First-principles data

At the r²SCAN level, N(S) in Nb3TiS6 (P6322) (1 in 24) (remark: doubtful: the run may have ended in a false, metastable or unconverged electronic or spin state) shows a ΔE_sub of 0.5 eV.
According to LDA, Ta(Ti) (12-fold site) in Co2Ti5 (P-1) (1 in 20) (remark: doubtful: it includes the strain energy of another functional's geometry) has a ΔE_sub of 0.6 eV.
According to HSE, Se(B) in NbB2 (P-3m1) (1 in 36) (remark: doubtful: it includes the strain energy of another functional's geometry) has a ΔE_sub of 8.2 eV.
At the GGA-PBEsol level, Sc(Co) in CoTlF6 (R-3) (1 in 4) shows a ΔE_sub of -8.9 eV.